| Crystal | System | Theory | Remark | Result |
|---|---|---|---|---|
| In-Zn-O in the amorphous phase (In:Zn at. ratio 1:5) | O atom (bonded to 3 Zn; 3.44 Å from the defect) at interstitial H (charge +1; as a hydroxyl; nearest metals Zn at 2.4 Å, Zn at 2.5 Å, Zn at 2.5 Å, Zn at 2.6 Å and In at 2.7 Å) | HSE06 on r2SCAN geometries | such values missed their lab check; a learned potential made the glass | quadrupole coupling C_Q of ¹⁷O 4.66 MHz |
| In-Ga-O in the amorphous phase (In:Ga at. ratio 1:2) | O atom (bonded to 1 In and 2 Ga; to 2 In and 2 Ga without the defect; 2.40 Å from the defect) at interstitial H (charge -1; as H on metal; nearest metals In at 1.7 Å, In at 2.3 Å, Ga at 3.0 Å, In at 3.1 Å and Ga at 3.1 Å) | r²SCAN | such values missed their lab check; a learned potential made the glass; usually not the lowest form at this charge | quadrupole coupling C_Q of ¹⁷O -3.26 MHz; field-gradient asymmetry η 0.86 |
| a-InGaZnO (In:Ga:Zn = 3:1:2) | O atom (bonded to 3 In and 1 Zn; to 4 In and 1 Zn without the defect; 3.67 Å from the defect) at interstitial H (charge +1; as a hydroxyl; nearest metals Ga at 2.3 Å, In at 2.7 Å, In at 2.7 Å, In at 2.9 Å and In at 2.9 Å) | LAK on r2SCAN geometries | such values missed their lab check; a learned potential made the glass; includes a lasting rearrangement of the glass | quadrupole coupling C_Q of ¹⁷O 2.37 MHz |
| amorphous In-Ga-Zn oxide (In:Ga:Zn = 1:2:1) | O atom (bonded to 1 In, 1 Ga and 1 Zn at 1.82 to 2.12 Å), defect-free, quenched sample 7 | LAK on r2SCAN geometries | such values missed their lab check; a learned potential made the glass | quadrupole coupling C_Q of ¹⁷O 4.31 MHz |